{"formula": "tetragonal Nb2MgSi2", "sg": "P4/mbm, No. 127", "xc": "PBEsol", "mean atomic volume [Å^3/atom]": 16}